Simulation summary

Q: What does PET-OMat-S (machine-learned potential) give for a Rh_Ti× center in cubic Al₁₆Rh₇Ti₆ [Fm3̄m] (29-atom cell, from the pure elements)?
A: The formation enthalpy is 0.0 eV.

Task: estimate the GGA-PBEsol result for a V_Si× center (site 2 of 3) in tetragonal La₂Rh₃Si₄Zn [P4̄m2] (40-atom cell, from the pure elements).
Answer: formation enthalpy 2.2 eV

Q: What does PET-MAD-S 1.6 (machine-learned potential) give for a V_Cu× center (site 2 of 3) in tetragonal Cu₄InLa₂Zn₃ [P4̄m2] (30-atom cell, from the pure elements)?
A: The formation enthalpy is 0.5 eV.

Q: What does r²SCAN give for a Sr_Ba× center in tetragonal Ba₂BiNSr [P4/mmm] (30-atom cell, from the pure elements)?
A: The formation enthalpy is -0.1 eV.